Simulation summary

1. substitutional Pd at the Pt site 4.0 Å below the Si-terminated PtSi(011) surface, crystal axes b, a, c in order of increasing length: rev-vdW-DF2 height of Pd above the clean surface's top atoms -3.94 Å, displacement of Pd from the lattice site 0.05 Å, distance from Pd to the nearest Si 2.43 Å, distance from Pd to the nearest Pt 2.85 Å, Bader charge of Pd -0.56 e, largest displacement of a host atom 0.06 Å